- hydroxylated anatase TiO2(001), with 4.7 terminal OH per nm², recoil ejection of O from the surface, kick along the outward normal to the O atom, which has 2 O-Ti bonds to the surface and lies 1.62 Å below the highest atom, 1.28 nm² cell at 0 K: r2SCAN molecular dynamics (remark: not checked against measurements) outward kinetic energy left to the O once it has escaped (estimated after a recoil of 10.4 eV) 0.35 eV, outward kinetic energy left to the O once it has escaped (estimated after a recoil of 12.66 eV) 2.94 eV
- adsorbate-free MgO(100), recoil ejection of O from the surface, kick 50° from the outward normal at a random open azimuth to the O atom, which has 5 O-Mg bonds to the surface and is outermost, 1.41 nm² cell at 0 K: r2SCAN molecular dynamics (remark: not checked against measurements) outward kinetic energy left to the O once it has escaped (estimated after a recoil of 13.41 eV) 0.14 eV, outward kinetic energy left to the O once it has escaped (estimated after a recoil of 13.73 eV) 0.36 eV, outward kinetic energy left to the O once it has escaped (estimated after a recoil of 21.18 eV) 4.46 eV